Computed values

Within PBEsol, intermetallic MnRh2Al3 in P4/mmm (+1.5% biaxial strain in the (001) plane) is found to have a magnetization M of 0.3 μB per atom.